* Rb4K8SbAsBi2 in Imm2, P = 4 GPa: GGA-PBEsol average electron effective mass 0.13 m_0
* ZrNb in Pmm2: AM05 calculated energy band gap 0.00 eV
* K2ZrTiO6 in Cm: r²SCAN+rVV10 (remark: doubtful) orientationally averaged effective hole mass (harmonic average) 4.676 m_0
* Ba2Cu4Sn3Bi in P-4m2, +2% (100) biaxial strain, out-of-plane dimension fixed: GGA-PBEsol calculated energy band gap 0.00 eV
* RbMgP in P4/nmm: r²SCAN orientationally averaged effective hole mass (harmonic average) 0.766 m_0, arithmetic mean of the Voigt and Reuss shear moduli 19.82 GPa, modulus of elasticity (Hill average) 48.43 GPa, elastic tensor component C11 75.95 GPa, elastic tensor component C12 9.24 GPa
* Ni2GeSi in Pmc2_1: r²SCAN E_f -0.36 eV per atom
* PbMn2Cl6 in P-31m, -2% uniaxial strain along [0001]: GGA-PBEsol magnetic moment 1.11 μ_B/atom
* PrNi5 in P6/mmm, (0001) biaxial strain, ε = +2.4%: GGA-PBEsol strain perpendicular to the (0001) plane -1.389 %
* Sc3IrZn2 in P4/mmm: LDA electronic DOS in a window of about ±0.4 eV centered on the Fermi energy 0.697 states/eV per atom
* NbZr5N5 in C2/m: r²SCAN atomic volume 12.9 Å³ per atom
* WIr5 in Amm2, (100) biaxial strain, ε = +2.4%: r²SCAN maximum distance from W to its first-shell neighbors 2.848 Å, strain perpendicular to the (100) plane -1.571 %
* EuMg2Ag4 in I4/mmm: WC 589 nm reflectivity 72.96 %, n(589 nm) 1.285, optical extinction coefficient at a wavelength of 589 nm 3.713, n(193 nm) 0.907, optical extinction coefficient at a wavelength of 193 nm 1.337
* InP in Pm-3m: RPA@r²SCAN E_f 0.35 eV per atom; vs lab value: InP (F-43m): formation enthalpy -22.3 kcal/mol (298 K)
* InMnVF6 in P312, -2.4% [11-20] uniaxial strain: MACE-MPA-0 (machine-learned potential) atomic volume 18.1 Å³ per atom
* Ga4AlAs2Sb3 in Imm2: GGA-PBEsol (remark: doubtful: the gap is so narrow that the bands may be crossed or inverted) calculated minimum direct energy gap 0.051 eV
* ScAgSe2 in P3m1: HSE06 calculated energy band gap 2.10 eV
* B3 beryllium sulfide, +2% (001) biaxial strain, out-of-plane dimension fixed: LDA (VWN) average electron effective mass 0.37 m_0
* In3GaP3Sb in Amm2: GGA-PBEsol incompressibility 62 GPa
* γ-GaSe in R3m, +1.5% uniaxial strain along [11-20], other dimensions held: HLE17 average electron effective mass 0.18 m_0; vs lab value: unstrained GaSe (phase not stated): electron mass 1.6 m_e (along c)
* LaCoSn6 in P4/mmm, at 0.5 GPa: r²SCAN electronic DOS in a window of about ±0.2 eV centered on the Fermi energy 0.779 states/eV per atom
* NbNiPt in Pma2: MACE-MPA-0 (machine-learned potential) atomic volume 14.8 Å³ per atom
* Ti2Hf2O7 in C2/m: GGA-PBEsol (remark: doubtful: it relaxed to a cell whose proportions differ from the given one's by over 8%) 589 nm reflectivity 10.73 %, n(589 nm) 1.951, optical extinction coefficient at a wavelength of 589 nm 0.185, n(193 nm) 2.253, optical extinction coefficient at a wavelength of 193 nm 0.978
* PdNiAuIn in Pmmm: LDA electronic DOS in a window of about ±0.2 eV centered on the Fermi energy 0.264 states/eV per atom
* antimony telluride in R-3c, +2% [1-100] uniaxial strain: LDA energy difference ΔE with respect to the unstrained lattice -1.498 meV atom⁻¹, tension-positive uniaxial stress 0.166 GPa
* Ag2POF5 in Imm2, keeping the Ag2AsOF5 lattice: AM05 average electron effective mass 0.58 m_0
* Sr5CaO6 in C2/m: r²SCAN (remark: doubtful) average electron effective mass 0.52 m_0
* FeAu5 in C2/m: PET-OMat-S (machine-learned potential) atomic volume 17.2 Å³ per atom
* A15 Mo3Al, +1% [111] uniaxial strain: GGA-PBEsol atomic volume 15.0 Å³ per atom
* WTi2S2Se4 in P3m1, -3% (0001) biaxial strain, out-of-plane dimension fixed: PET-OMat-S+D3(BJ) (machine-learned potential) energy difference ΔE with respect to the unstrained lattice 24.57 meV atom⁻¹, average in-plane stress (σ_xx + σ_yy)/2 (tensile > 0) -6.617 GPa
* Zr3IrCoNiAl3 in P-6: r²SCAN electronic DOS in a window of about ±0.4 eV centered on the Fermi energy 0.504 states/eV per atom
* Heusler InMnAu2: TM atomic volume 17.4 Å³ per atom
* SrPb5Te6 in C2/m, (001) biaxial strain, ε = +3%: r²SCAN atomic volume 36.5 Å³ per atom